| crystal | case | theory | remark | result |
|---|---|---|---|---|
| Ir(111) on Sn-ended SrSnO3(010) (orthorhombic perovskite structure) | - | r²SCAN+rVV10 with HSE06 band edges | - | electron barrier height 1.41 eV |
| In₀.₀₆₂₅Ga₀.₉₃₇₅As/aluminum arsenide heterojunction on a (001) GaAs substrate | - | HSE06 + spin-orbit coupling | - | CBO (AlAs relative to In₀.₀₆₂₅Ga₀.₉₃₇₅As) 0.169 eV; VBO (In₀.₀₆₂₅Ga₀.₉₃₇₅As relative to AlAs) 0.611 eV; calculated bandgap of In₀.₀₆₂₅Ga₀.₉₃₇₅As 1.191 eV; calculated bandgap of AlAs 1.971 eV |
| Al₀.₂₅Ga₀.₇₅As/Al₀.₈₁₂₅Ga₀.₁₈₇₅As heterojunction on a (001) GaAs substrate | - | HSE06 + spin-orbit coupling | - | CBO (Al₀.₈₁₂₅Ga₀.₁₈₇₅As relative to Al₀.₂₅Ga₀.₇₅As) 0.014 eV; VBO (Al₀.₂₅Ga₀.₇₅As relative to Al₀.₈₁₂₅Ga₀.₁₈₇₅As) 0.330 eV; calculated bandgap of Al₀.₂₅Ga₀.₇₅As 1.623 eV; calculated bandgap of Al₀.₈₁₂₅Ga₀.₁₈₇₅As 1.967 eV |
| a-Al₀.₆Si₀.₄O₁.₇/4H-SiC | - | dielectric-dependent PBE0 | a learned potential made the glass | calculated insulator bandgap E_g 8.139 eV |
| As impurity on the P site at the Au(001)/InP(001) interface | areal density 1.43 × 10¹⁴ cm⁻² | HSE06 | an idealized interface; the same calculation in r2SCAN failed its lab check on Si and Ge | bulk-to-interface segregation energy ΔE_seg (InP bulk reference) -0.06 eV; Δφ_Bn, doped minus clean interface 0.00 eV |
| rutile-structured silica(110) with a Pt₃Sn(111) overlayer | - | r²SCAN+rVV10 with HSE06 band edges | - | electron barrier height 4.20 eV |
| P63/m Si3N4(0001) on P63/mmc Zr2N2S(0001) | - | r²SCAN+rVV10 with HSE06 band edges | - | VBO (Si₃N₄ relative to Zr₂N₂S) -0.31 eV; CBO (Si₃N₄ relative to Zr₂N₂S) 4.05 eV |
| largely disordered magnesium/a-HfO₂ stack, with 4.5 interfacial O atoms per nm² | - | r²SCAN with HSE06 band edges | a learned potential made the glass; doubtful | hole barrier height 4.593 eV |
| Cu₃Au(111) contact to germanium selenide monolayer | - | r²SCAN+rVV10 with HSE06 band edges | this method failed a lab check: a barrier's change between two contacts, against spectra | electron barrier height 0.988 eV; hole barrier height 0.882 eV |
| rhombohedral nickel bromide (0001) covered by tetragonal lutetium orthovanadate (100) | - | r²SCAN+rVV10 with HSE06 band edges | - | VBO (LuVO₄ relative to NiBr₂) -1.31 eV; CBO (LuVO₄ relative to NiBr₂) -0.17 eV |
| cubic lanthanum antimonide (100) deposited on cubic boron arsenide (110) | - | r²SCAN+rVV10 | - | shortest nearest-neighbour distance across the interface 2.45 angstrom; interface dipole barrier -1.10 eV |
| cubic titanium carbide (100) deposited on cubic MgSe₂(100) | - | r²SCAN+rVV10 | this method failed a lab check: work of separation | interfacial work of separation 0.60 J/m² |